Simulation summary

A Ga atom (bonded to 5 O; to 4 O without the defect; 2.47 Å from the defect) at interstitial H (charge -1; as a hydroxyl; nearest metals Ga at 2.5 Å, In at 2.7 Å, Ga at 3.1 Å, In at 3.2 Å and Ga at 3.2 Å) in amorphous In-Ga oxide (In:Ga = 1:2) was studied in r2SCAN meta-GGA (remark: not checked against measurements; a learned potential made the glass; the structure isn't a minimum in HSE06; metals trap two of the electrons, and in HSE06 such forms are almost never as stable as charge +1; includes a lasting rearrangement of the glass; without the cell's charged background, about 0.2 eV higher per unit of positive charge; with the core hole its sign may differ), where its Ga 1s binding energy shift in the initial-state approximation, relative to the Ga mean in the pristine film equals -0.37 eV and its ΔE<sub>B</sub>(Ga 1s, initial state) with respect to the same site in the defect-free cell equals 0.08 eV.

A Ga atom (bonded to 4 O; to 5 O without the defect; 3.95 Å from the defect) at an O vacancy (charge 0; the missing O was bonded to 3 Ga and 1 Zn; nearest metals Ga at 1.4 Å, Ga at 1.8 Å, Zn at 2.6 Å, Ga at 2.8 Å and Ga at 3.5 Å) in Ga-Zn-O in the amorphous phase (Ga:Zn at. ratio 5:1) was studied in r2SCAN meta-GGA (remark: not checked against measurements; a learned potential made the glass; includes a lasting rearrangement of the glass; with the core hole its sign may differ), where its Ga 1s binding energy shift in the initial-state approximation, relative to the Ga mean in the pristine film equals 0.30 eV and its ΔE<sub>B</sub>(Ga 1s, initial state) with respect to the same site in the defect-free cell equals 0.58 eV.

Within r2SCAN meta-GGA, a Ga atom (bonded to 4 O; 2.92 Å from the defect) at interstitial H (charge -1; as a hydroxyl; nearest metals Ga at 2.6 Å, In at 2.7 Å, In at 2.9 Å, In at 2.9 Å and Ga at 2.9 Å) in In-Ga-O in the amorphous phase (In:Ga at. ratio 1:1) (remark: not checked against measurements; a learned potential made the glass; metals trap two of the electrons, and in HSE06 such forms are almost never as stable as charge +1; without the cell's charged background, about 0.2 eV higher per unit of positive charge; with the core hole its sign may differ) is found to have a Ga 1s binding energy shift in the initial-state approximation, relative to the Ga mean in the pristine film of 0.16 eV and a ΔE<sub>B</sub>(Ga 1s, initial state) with respect to the same site in the defect-free cell of 0.20 eV.

A Ga atom (bonded to 4 O; 2.89 Å from the defect) at interstitial H (charge +1; as a hydroxyl; nearest metals In at 2.6 Å, Zn at 2.7 Å, In at 2.8 Å, In at 2.8 Å and Ga at 2.9 Å) in amorphous In-Ga-Zn-O (In:Ga:Zn = 5:1:6) was studied in r2SCAN meta-GGA (remark: not checked against measurements; a learned potential made the glass; without the cell's charged background, about 0.2 eV higher per unit of positive charge; with the core hole its sign may differ), where its Ga 1s binding energy shift in the initial-state approximation, relative to the Ga mean in the pristine film equals -0.15 eV and its ΔE<sub>B</sub>(Ga 1s, initial state) with respect to the same site in the defect-free cell equals -0.01 eV.

A Ga atom (bonded to 4 O; 2.86 Å from the defect) at interstitial H (charge -1; as H on metal; nearest metals Zn at 1.7 Å, Zn at 1.7 Å, Ga at 2.9 Å, Zn at 3.2 Å and Zn at 3.2 Å) in amorphous Ga-Zn oxide (Ga:Zn = 1:5) was studied in r2SCAN meta-GGA (remark: not checked against measurements; a learned potential made the glass; usually not the lowest form at this charge; without the cell's charged background, about 0.2 eV higher per unit of positive charge; with the core hole its sign may differ), where its Ga 1s binding energy shift in the initial-state approximation, relative to the Ga mean in the pristine film equals -0.50 eV and its ΔE<sub>B</sub>(Ga 1s, initial state) with respect to the same site in the defect-free cell equals -0.34 eV.

A Ga atom (bonded to 4 O; 2.77 Å from the defect) at an O vacancy holding two H (charge +2; as one H on metal and a hydroxyl; the missing O was bonded to 2 Ga and 1 Zn; nearest metals Ga at 1.8 Å, Ga at 1.9 Å, Zn at 2.6 Å, Ga at 2.9 Å and Ga at 3.7 Å) in amorphous In-Ga-Zn-O (In:Ga:Zn = 1:4:1) was studied in r2SCAN meta-GGA (remark: not checked against measurements; a learned potential made the glass; without the cell's charged background, about 0.2 eV higher per unit of positive charge; with the core hole its sign may differ), where its Ga 1s binding energy shift in the initial-state approximation, relative to the Ga mean in the pristine film equals 0.00 eV and its ΔE<sub>B</sub>(Ga 1s, initial state) with respect to the same site in the defect-free cell equals 0.08 eV.

A Ga atom (bonded to 4 O; 3.98 Å from the defect) at an O vacancy (charge 0; the missing O was bonded to 1 In and 2 Ga; nearest metals Ga at 1.5 Å, In at 1.9 Å, Ga at 2.4 Å, Ga at 3.3 Å and Ga at 3.7 Å) in amorphous In-Ga-Zn-O (In:Ga:Zn = 2:3:1) was studied in r2SCAN meta-GGA (remark: not checked against measurements; a learned potential made the glass; with the core hole its sign may differ), where its Ga 1s binding energy shift in the initial-state approximation, relative to the Ga mean in the pristine film equals -0.36 eV and its ΔE<sub>B</sub>(Ga 1s, initial state) with respect to the same site in the defect-free cell equals -0.04 eV.

Within r2SCAN meta-GGA, a Ga atom (with a share of the trapped electrons; neighbours O at 1.87, 1.90 and 1.93 Å; nearest metal Zn at 2.43 Å; 4.28 Å from the defect) at an O vacancy holding one H (charge -1; as H on metal; the missing O was bonded to 1 Ga and 3 Zn; nearest metals Zn at 1.7 Å, Zn at 1.9 Å, Ga at 2.2 Å, Zn at 2.6 Å and Ga at 3.2 Å) in Ga-Zn-O in the amorphous phase (Ga:Zn at. ratio 1:1) (remark: not checked against measurements; a learned potential made the glass; metals trap two of the electrons; without the cell's charged background, about 0.2 eV higher per unit of positive charge; with the core hole its sign may differ) is found to have a Ga 1s binding energy shift in the initial-state approximation, relative to the Ga mean in the pristine film of -0.42 eV and a ΔE<sub>B</sub>(Ga 1s, initial state) with respect to the same site in the defect-free cell of -0.23 eV.

Within r2SCAN meta-GGA, a Ga atom (bonded to 4 O; 3.33 Å from the defect) at interstitial H (charge -1; as a hydroxyl; nearest metals Zn at 2.3 Å, Ga at 2.6 Å, In at 2.7 Å, In at 2.7 Å and In at 2.8 Å) in amorphous In-Ga-Zn-O (In:Ga:Zn = 1:2:1) (remark: not checked against measurements; a learned potential made the glass; metals trap two of the electrons, and in HSE06 such forms are almost never as stable as charge +1; includes a lasting rearrangement of the glass; without the cell's charged background, about 0.2 eV higher per unit of positive charge; with the core hole its sign may differ) is found to have a Ga 1s binding energy shift in the initial-state approximation, relative to the Ga mean in the pristine film of 0.38 eV and a ΔE<sub>B</sub>(Ga 1s, initial state) with respect to the same site in the defect-free cell of -0.07 eV.

Within r2SCAN meta-GGA, a Ga atom (bonded to 4 O; 3.74 Å from the defect) at interstitial H (charge +1; as a hydroxyl; nearest metals In at 2.6 Å, Ga at 2.6 Å, In at 2.7 Å, In at 2.8 Å and In at 3.5 Å) in In-Ga-O in the amorphous phase (In:Ga at. ratio 2:1) (remark: not checked against measurements; a learned potential made the glass; without the cell's charged background, about 0.2 eV higher per unit of positive charge; with the core hole its sign may differ) is found to have a Ga 1s binding energy shift in the initial-state approximation, relative to the Ga mean in the pristine film of -0.39 eV and a ΔE<sub>B</sub>(Ga 1s, initial state) with respect to the same site in the defect-free cell of -0.03 eV.

Within r2SCAN meta-GGA, a Ga atom (neighbours O at 1.82, 1.83, 1.83 and 1.84 Å; nearest metal Ga at 2.83 Å; 2.02 Å from the defect) at an O vacancy (charge +2; the missing O was bonded to 3 Ga; nearest metals Ga at 2.0 Å, Ga at 2.0 Å, Ga at 2.3 Å, Ga at 2.8 Å and Ga at 3.0 Å) in In-Ga-O in the amorphous phase (In:Ga at. ratio 1:5) (remark: not checked against measurements; a learned potential made the glass; without the cell's charged background, about 0.2 eV higher per unit of positive charge; with the core hole its sign may differ) is found to have a Ga 1s binding energy shift in the initial-state approximation, relative to the Ga mean in the pristine film of 0.34 eV and a ΔE<sub>B</sub>(Ga 1s, initial state) with respect to the same site in the defect-free cell of 1.01 eV.

Within r2SCAN meta-GGA, a Ga atom (bonded to 4 O; 3.65 Å from the defect) at an O vacancy with one H 2.5 Å away (charge -1; as H on metal; the missing O was bonded to 2 Ga and 2 Zn; the metals nearest to the vacant site are Zn at 1.6 Å, Ga at 2.1 Å, Ga at 2.2 Å, Zn at 2.4 Å and Ga at 3.6 Å) in Ga-Zn-O in the amorphous phase (Ga:Zn at. ratio 2:1) (remark: not checked against measurements; a learned potential made the glass; metals trap two of the electrons; without the cell's charged background, about 0.2 eV higher per unit of positive charge; with the core hole its sign may differ) is found to have a Ga 1s binding energy shift in the initial-state approximation, relative to the Ga mean in the pristine film of 0.08 eV and a ΔE<sub>B</sub>(Ga 1s, initial state) with respect to the same site in the defect-free cell of 0.06 eV.

A Ga atom (bonded to 4 O; 3.86 Å from the defect) at an O vacancy (charge +2; the missing O was bonded to 1 In and 2 Zn; nearest metals Zn at 2.0 Å, In at 2.2 Å, Zn at 2.4 Å, Ga at 2.7 Å and Ga at 2.7 Å) in amorphous InGaZnO4 was studied in r2SCAN meta-GGA (remark: not checked against measurements; a learned potential made the glass; without the cell's charged background, about 0.2 eV higher per unit of positive charge; with the core hole its sign may differ), where its Ga 1s binding energy shift in the initial-state approximation, relative to the Ga mean in the pristine film equals 0.33 eV and its ΔE<sub>B</sub>(Ga 1s, initial state) with respect to the same site in the defect-free cell equals -0.06 eV.

A Ga atom (bonded to 4 O; to 5 O without the defect; 2.13 Å from the defect) at an O vacancy (charge 0; the missing O was bonded to 3 Ga; nearest metals Ga at 1.7 Å, Ga at 1.7 Å, Ga at 2.1 Å, Ga at 3.1 Å and Ga at 3.2 Å) in amorphous Ga2O3 was studied in r2SCAN meta-GGA (remark: not checked against measurements; a learned potential made the glass; with the core hole its sign may differ), where its Ga 1s binding energy shift in the initial-state approximation, relative to the Ga mean in the pristine film equals 0.12 eV and its ΔE<sub>B</sub>(Ga 1s, initial state) with respect to the same site in the defect-free cell equals 0.60 eV.

Within r2SCAN meta-GGA, a Ga atom (bonded to 4 O; 3.06 Å from the defect) at interstitial H (charge -1; as a hydroxyl; nearest metals Zn at 2.3 Å, Zn at 2.4 Å, Zn at 2.5 Å, Zn at 2.6 Å and In at 2.8 Å) in amorphous In-Ga-Zn-O (In:Ga:Zn = 2:1:3) (remark: not checked against measurements; a learned potential made the glass; metals trap two of the electrons, and in HSE06 such forms are almost never as stable as charge +1; includes a lasting rearrangement of the glass; without the cell's charged background, about 0.2 eV higher per unit of positive charge; with the core hole its sign may differ) is found to have a Ga 1s binding energy shift in the initial-state approximation, relative to the Ga mean in the pristine film of -0.07 eV and a ΔE<sub>B</sub>(Ga 1s, initial state) with respect to the same site in the defect-free cell of -0.10 eV.

Within r2SCAN meta-GGA, a Ga atom (bonded to 5 O; 2.62 Å from the defect) at an O vacancy (charge +2; the missing O was bonded to 2 In, 1 Ga and 1 Zn; nearest metals In at 2.4 Å, In at 2.5 Å, Ga at 2.6 Å, Zn at 2.9 Å and Zn at 3.0 Å) in amorphous In-Ga-Zn-O (In:Ga:Zn = 3:2:1) (remark: not checked against measurements; a learned potential made the glass; without the cell's charged background, about 0.2 eV higher per unit of positive charge; with the core hole its sign may differ) is found to have a Ga 1s binding energy shift in the initial-state approximation, relative to the Ga mean in the pristine film of -0.12 eV and a ΔE<sub>B</sub>(Ga 1s, initial state) with respect to the same site in the defect-free cell of -0.15 eV.

Within r2SCAN meta-GGA, a Ga atom (bonded to 4 O; 3.36 Å from the defect) at interstitial H (charge +1; as a hydroxyl; nearest metals Zn at 2.4 Å, Zn at 2.5 Å, Ga at 2.6 Å, Zn at 2.7 Å and Ga at 3.4 Å) in amorphous Ga-Zn oxide (Ga:Zn = 1:2) (remark: not checked against measurements; a learned potential made the glass; includes a lasting rearrangement of the glass; without the cell's charged background, about 0.2 eV higher per unit of positive charge; with the core hole its sign may differ) is found to have a Ga 1s binding energy shift in the initial-state approximation, relative to the Ga mean in the pristine film of -0.06 eV and a ΔE<sub>B</sub>(Ga 1s, initial state) with respect to the same site in the defect-free cell of 0.13 eV.